Calculated properties

L21 TiCo2Sn, Mo_Ti, 12.5% Mo doping / DFT (r2SCAN) / density of states within about 0.4 eV of the Fermi level 0.213 states/eV per atom / spin polarisation near the Fermi level 93.50 % / net spin moment of the cell 18 μB / largest spin moment on one atom 1.283 μB
Li2BeSiTe4 (space group I-4), Mg_Be, on 1 of 4 sublattice sites / hybrid DFT (HSE06) / calculated widest gap near the Fermi level 2.281 eV / calculated gap between filled and empty levels 2.281 eV
cobalt distannide (space group I4/mcm), Ni_Sn, 6.25% Ni doping / r²SCAN+SOC / density of states within about 0.4 eV of the Fermi level 0.640 states/eV per atom
Li2CuRhO4 (space group P2/m), neutral V_Li (6-fold site), calculated in a cell of 32 atoms / DFT-PBEsol / density of states within about 0.4 eV of the Fermi level 0.506 states/eV per atom / spin polarisation near the Fermi level -8.30 % / net spin moment of the cell 2.663 μB / largest spin moment on one atom 0.403 μB
Co21B6Ge2 (space group Fm-3m), Mn_Co (next to 12 Co), on 1 of 21 sublattice sites / DFT-PBEsol (remark: doubtful) / density of states within about 0.4 eV of the Fermi level 1.205 states/eV per atom / spin polarisation near the Fermi level -16.84 % / net spin moment of the cell 12.16 μB / largest spin moment on one atom 1.882 μB
ordered Mg0.5Cd0.5S (space group R3m), neutral V_Cd (site 1 of 2), calculated in a cell of 32 atoms / DFT (r2SCAN) / net spin moment of the cell 2 μB / largest spin moment on one atom 0.403 μB
La2RuIr3 (10-10) surface (space group P6_3/mmc), 4.7 Å thick film / hybrid DFT (HSE06) / work function 2.46 eV
aluminum trichloride (space group R-3), neutral V_Cl, 32-atom simulation cell, Al-rich chemical potentials / MACE-MPA-0+D3(BJ) (machine-learned potential) / formation energy 0.30 eV
caesium metavanadate (0 1 0) surface (space group Pbcm), 18.2 Å thick film / DFT (LDA) / surface energy 0.35 J/m²
MgZn3SSe3 (11-20) surface (space group P3m1), 9.9 Å thick film / hybrid DFT (HSE06) / calculated smallest direct gap 3.253 eV
CaMg2LaAg4 (space group R-3m), neutral Ca vacancy, 32-atom cell / DFT (LDA) / density of states within about 0.4 eV of the Fermi level 0.559 states/eV per atom
Y5InSe4 (space group I4/m), neutral In-on-Y antisite (next to 2 In and 4 Se), 30-atom cell / DFT (r2SCAN) / mean outward shift of the defect site's first shell of neighbours 0.061 Å / largest shift of a host atom 0.167 Å